With HSE, we obtain for NaAgCdGeSe4 [I-4] (-0.5% uniaxial strain along [100]) (remark: without LO-TO splitting) a highest-frequency Γ mode without LO–TO splitting of 280 cm-1.
With r²SCAN, we obtain for LiO8 [Cm] (+3% shear strain between [010] and [100]) (remark: without LO-TO splitting) a highest-frequency Γ mode without LO–TO splitting of 1539 cm-1.
With PET-OMAD-S (machine-learned potential), we obtain for TiNiCuAl [F-43m] (at 4 GPa) (remark: without LO-TO splitting) a highest-frequency Γ mode without LO–TO splitting of 318 cm-1.
Calculations on IrIn6 [P4/mmm] with GGA-PBEsol (remark: without LO-TO splitting) yield a highest-frequency Γ mode without LO–TO splitting of 160 cm-1.
Calculations on D022 NbPd3 with HSE (remark: without LO-TO splitting) yield a highest-frequency Γ mode without LO–TO splitting of 213 cm-1.
Calculations on Ba3V2O8 [R-3m] with GGA-PBEsol (remark: without LO-TO splitting) yield a highest-frequency Γ mode without LO–TO splitting of 861 cm-1.
Calculations on ScGe2 [Cmcm] (+2% biaxial strain in the (001) plane, other dimensions held) with PET-OMat-S (machine-learned potential) (remark: without LO-TO splitting) yield a highest-frequency Γ mode without LO–TO splitting of 245 cm-1.
With MACE-MPA-0 (machine-learned potential), we obtain for Sr2CuInO3S [P4/nmm] (remark: without LO-TO splitting) a highest-frequency Γ mode without LO–TO splitting of 606 cm-1.